Simulation summary

HSE12s run on PbSnGe2CSi3 (#6) (remark: doubtful: the cell and its end members may not have kept one structure) finished: enthalpy of mixing ΔH_mix from the Pm end members SnPbGe3Si3 and SnPbC3Si3 = 112.3 meV atom⁻¹